First-principles data

PET-MAD-S 1.6 (machine-learned potential) predicts that orthorhombic La4SbTe3 in Cmmm has a bulk modulus of 54 GPa.